DFT results

| Formula | Space group | System | Theory | Result |
|---|---|---|---|---|
| C15 NbCo2 | Fd-3m | +3% uniaxial strain along [111], other dimensions held | r2SCAN meta-GGA | mean NN distance 2.505 Å; minimum distance from Nb to its nearest neighbors 2.773 Å; longest Nb–X distance (X = first-shell neighbor) 2.941 Å |
| BaMn2Sn2 | I4/mmm | +1.5% shear strain between [100] and [001] | r2SCAN meta-GGA | mean NN distance 2.961 Å; minimum distance from Ba to its nearest neighbors 3.675 Å; longest Ba–X distance (X = first-shell neighbor) 3.837 Å |
| SnGe3S8 | C2/m | on the lattice of SnPt3S8 | r²SCAN+D3(BJ) | mean NN distance 2.447 Å; avg. NN distance at the Ge site (6 neighbors) 2.446 Å |
| SrZrCo2 | P4/mmm | on the lattice of CaZrCo2 | r2SCAN meta-GGA | mean NN distance 2.773 Å; avg. NN distance at the Sr site (14 neighbors) 3.180 Å |
| Pb2Ge2PAs3 | C2 | on the lattice of Cd2Ge2PAs3 | DFT (PBEsol) | mean NN distance 2.503 Å; avg. NN distance at the Pb site (4 neighbors) 2.961 Å |
| Mg3SSe2 | Immm | +2% biaxial strain in the (001) plane, other dimensions held | r2SCAN meta-GGA | mean NN distance 2.682 Å; minimum distance from Se to its nearest neighbors 2.717 Å; longest Se–X distance (X = first-shell neighbor) 2.778 Å |
| tetragonal strontium hafnate | - | +4.5% biaxial strain in the (100) plane, other dimensions held | r2SCAN meta-GGA | mean NN distance 2.246 Å; minimum distance from Hf to its nearest neighbors 2.105 Å; longest Hf–X distance (X = first-shell neighbor) 2.167 Å |
| SrCaCd2 | Fm-3m | on the lattice of SrCaAg2 | r2SCAN meta-GGA | mean NN distance 3.292 Å; avg. NN distance at the Cd site (8 neighbors) 3.292 Å |
| Mn3Pb | Fm-3m | on the lattice of Mn3Ge | r2SCAN meta-GGA | mean NN distance 2.558 Å; avg. NN distance at the Pb site (8 neighbors) 2.558 Å |
| CoMoCu | P4/nmm | on the lattice of TiMoCu | r2SCAN meta-GGA | mean NN distance 2.567 Å; avg. NN distance at the Co site (9 neighbors) 2.669 Å |
| BeS | P42/mnm | +1% uniaxial strain along [001], other dimensions held | r2SCAN meta-GGA | mean NN distance 2.100 Å; minimum distance from Be to its nearest neighbors 2.100 Å; longest Be–X distance (X = first-shell neighbor) 2.138 Å |
| α-magnesium chloride | - | +5.4% shear strain between [1-100] and [11-20] | HSE06+D3 | mean NN distance 2.463 Å; minimum distance from Mg to its nearest neighbors 2.463 Å; longest Mg–X distance (X = first-shell neighbor) 2.536 Å |
| InAlB2N4 | Pm | -2.25% uniaxial strain along [001], other dimensions held | r2SCAN meta-GGA | mean NN distance 1.682 Å; minimum distance from Al to its nearest neighbors 1.884 Å; longest Al–X distance (X = first-shell neighbor) 1.946 Å |
| MnSbO2I | P21/m | on the lattice of CdSbO2I | DFT (PBEsol) | mean NN distance 2.315 Å; avg. NN distance at the Mn site (4 neighbors) 2.209 Å |
| TaNbRu4Ir2 | I4/mmm | on the lattice of TaNbRu4Ni2 | r2SCAN meta-GGA | mean NN distance 2.673 Å; avg. NN distance at the Ir site (12 neighbors) 2.686 Å |
| lithium peroxide | C2/m | -3.6% uniaxial strain along [010], other dimensions held | r2SCAN meta-GGA | mean NN distance 1.708 Å; minimum distance from O to its nearest neighbors 1.511 Å; longest O–X distance (X = first-shell neighbor) 1.511 Å |